DFT results

hafnium zirconate (Pc), aluminum dopant on a zirconium site next to an aluminum dopant on a zirconium site (Al_Zr–Al_Zr), ferroelectric orthorhombic phase with alternating (001) planes of Hf and Zr, q = -2 / r²SCAN (remark: such values missed their lab check) / initial-state O 1s binding-energy shift from the perfect crystal (one atom 3.8 Å from the defect's centre) -0.99 eV
quartz (silicon(IV) oxide) (P3₂21), gallium dopant on a silicon site next to a phosphorus dopant on a silicon site (Ga_Si–P_Si), charge state 0 / r²SCAN (remark: such values missed their lab check) / initial-state O 1s binding-energy shift from the perfect crystal (one atom 2.9 Å from the defect's centre) -0.97 eV / initial-state O 1s binding-energy shift from the perfect crystal (one atom 3.1 Å from the defect's centre) 0.21 eV / initial-state Si 2p binding-energy shift from the perfect crystal (one atom 3.4 Å from the defect's centre) 0.56 eV / initial-state Si 2p binding-energy shift from the perfect crystal (one atom 3.5 Å from the defect's centre) -0.55 eV / initial-state Si 2p binding-energy shift from the perfect crystal (one atom 3.8 Å from the defect's centre) 0.61 eV / initial-state Si 2p binding-energy shift from the perfect crystal (one atom 3.9 Å from the defect's centre) -0.57 eV
β-gallium sesquioxide (C2/m), carbon dopant on an oxygen site next to an oxygen monovacancy (C_O–V_O), net charge +2, at one O lattice position having 4 Ga atoms 1.87 to 2.08 Å away and another having 3 Ga atoms 1.84 to 1.94 Å away / r²SCAN (remark: such values missed their lab check) / initial-state O 1s binding-energy shift from the perfect crystal (one atom 3.5 Å from the defect's centre) 1.00 eV / initial-state O 1s binding-energy shift from the perfect crystal (one atom 4.0 Å from the defect's centre) 0.79 eV / initial-state O 1s binding-energy shift from the perfect crystal (one atom 4.1 Å from the defect's centre) 1.71 eV
alpha-Al2O3 (R-3c), Ga on Al's site next to N on O's site, charge -1 / r²SCAN (remark: such values missed their lab check) / initial-state O 1s binding-energy shift from the perfect crystal (one atom 2.3 Å from the defect's centre, the lower in value of 2 sorts there) -0.73 eV / initial-state O 1s binding-energy shift from the perfect crystal (one atom 2.3 Å from the defect's centre, the higher in value of 2 sorts there) -0.60 eV / initial-state O 1s binding-energy shift from the perfect crystal (mean over 2 atoms 2.4 Å from the defect's centre) -0.26 eV / initial-state O 1s binding-energy shift from the perfect crystal (one atom 2.8 Å from the defect's centre) -0.67 eV / initial-state O 1s binding-energy shift from the perfect crystal (one atom 2.9 Å from the defect's centre) -0.44 eV / initial-state O 1s binding-energy shift from the perfect crystal (one atom 3.0 Å from the defect's centre) -0.44 eV
monoclinic hafnium(IV) oxide (P2₁/c), magnesium dopant on a hafnium site next to a tin dopant on a hafnium site (Mg_Hf–Sn_Hf), charge state 0 / r²SCAN (remark: such values missed their lab check) / initial-state O 1s binding-energy shift from the perfect crystal (one atom 1.2 Å from the defect's centre) 0.03 eV / initial-state O 1s binding-energy shift from the perfect crystal (one atom 1.8 Å from the defect's centre) 1.96 eV / initial-state O 1s binding-energy shift from the perfect crystal (one atom 2.4 Å from the defect's centre) 0.24 eV / initial-state O 1s binding-energy shift from the perfect crystal (one atom 2.7 Å from the defect's centre) -0.45 eV / initial-state O 1s binding-energy shift from the perfect crystal (one atom 2.8 Å from the defect's centre) 0.08 eV / initial-state O 1s binding-energy shift from the perfect crystal (one atom 3.0 Å from the defect's centre, the lower in value of 2 sorts there) -0.40 eV
baddeleyite (zirconium(IV) oxide), interstitial nitrogen (Nᵢ), charge state -1, at the O site coordinated by 3 Zr at 2.05–2.16 Å / r²SCAN (remark: such values missed their lab check) / initial-state O 1s binding-energy shift from the perfect crystal (one atom 2.9 Å from the defect's centre) -0.17 eV / initial-state O 1s binding-energy shift from the perfect crystal (one atom 3.1 Å from the defect's centre) -0.15 eV / initial-state O 1s binding-energy shift from the perfect crystal (one atom 3.2 Å from the defect's centre) -0.10 eV / initial-state O 1s binding-energy shift from the perfect crystal (one atom 3.3 Å from the defect's centre) -0.18 eV / initial-state O 1s binding-energy shift from the perfect crystal (one atom 3.5 Å from the defect's centre) -0.33 eV / initial-state O 1s binding-energy shift from the perfect crystal (one atom 3.6 Å from the defect's centre) -0.26 eV